compound  system  functional  remark  result
P in place of one Nb atom 4.1 Å below the Si-terminated NbSi2(10-12) surface  P relaxes off the site  RPBE on rescaled rev-vdW-DF2 geometries  the same calculation in rev-vdW-DF2 missed its lab check on pure metals; metastable, as a structure with a displaced host atom lies lower  substitution energy (P taken from gaseous PH3 minus 3/2 H2, Nb returned to solid Nb) 3.97 eV
O in place of one Al atom 4.7 Å below the Al-terminated θ-CuAl2(001) surface  O relaxes off the site  rev-vdW-DF2  this method missed its lab check on pure metals  substitution energy (O taken from gaseous H2O minus H2, Al returned to solid Al) -0.60 eV
P in place of one Mo atom 2.3 Å below the stepped Mo(321) surface  -  rev-vdW-DF2  this method missed its lab check on pure metals  substitution energy (P taken from gaseous PH3 minus 3/2 H2, Mo returned to solid Mo) -0.21 eV; segregation energy (from the like site 4.0 Å deep, negative if this site is favored) -0.05 eV
Mo on Ta's site in amorphous Ta2N  mean over sites  PBEsol on r2SCAN geometries  not checked against measurements; a learned potential made the glass  substitution energy (against bulk Mo and bulk Ta) 0.67 eV
W_Ti in γ-TiAl(110) (Al termination, site depth 1.3 Å)  Miller indices refer to the four-atom cell  rev-vdW-DF2  this method missed its lab check on pure metals  substitution energy (W taken from solid W, Ti returned to solid Ti) 0.73 eV; segregation energy (from the like site 4.2 Å deep, negative if this site is favored) 0.06 eV
Ag substituted at the Ta position in non-crystalline Ru₃₇Ta₃₇N₂₆  site-averaged  RPBE on r2SCAN geometries  not checked against measurements; a learned potential made the glass; only 2 sites gave a value  substitution energy (against bulk Ag and bulk Ta) 2.89 eV
Cu in place of one Ru atom 3.9 Å below the stepped Ru(10-15) surface  -  BEEF-vdW on rescaled rev-vdW-DF2 geometries  the same calculation in rev-vdW-DF2 missed its lab check on pure metals  substitution energy (Cu taken from solid Cu, Ru returned to solid Ru) 0.81 eV
P substituting for one Al atom at a depth of 4.1 Å in Al/Co-terminated CoAl(110)  -  r2SCAN+rVV10 on rescaled rev-vdW-DF2 geometries  the same calculation in rev-vdW-DF2 missed its lab check on pure metals; the slab may have a lower magnetic state  substitution energy (P taken from gaseous PH3 minus 3/2 H2, Al returned to solid Al) 0.53 eV
one Br solute atom at a substitutional site 2.0 Å under the FM Ni(111) surface  -  RPBE on rescaled rev-vdW-DF2 geometries  the same calculation in rev-vdW-DF2 missed its lab check on pure metals  substitution energy (Br taken from gaseous HBr minus ½ H2, Ni returned to ferromagnetic solid Ni) 3.31 eV; segregation energy (from the like site 4.0 Å deep, negative if this site is favored) 0.05 eV
As substituting for one Si atom at a depth of 5.1 Å in Si/Ti-terminated Ti₅Si₃(0001)  -  rev-vdW-DF2  this method missed its lab check on pure metals  substitution energy (As taken from gaseous AsH3 minus 3/2 H2, Si returned to solid Si) -1.27 eV
P in place of one Si atom 0.4 Å below the Si-terminated TaSi2(10-12) surface  -  r2SCAN+rVV10 on rescaled rev-vdW-DF2 geometries  the same calculation in rev-vdW-DF2 missed its lab check on pure metals  substitution energy (P taken from gaseous PH3 minus 3/2 H2, Si returned to solid Si) -1.02 eV; segregation energy (from the like site 4.2 Å deep, negative if this site is favored) -0.77 eV
Zn in place of one Ni atom 2.1 Å below the Al/Ni-terminated NiAl(110) surface  -  BEEF-vdW on rescaled rev-vdW-DF2 geometries  the same calculation in rev-vdW-DF2 missed its lab check on pure metals  substitution energy (Zn taken from solid Zn, Ni returned to ferromagnetic solid Ni) 1.32 eV; segregation energy (from the like site 4.2 Å deep, negative if this site is favored) -0.24 eV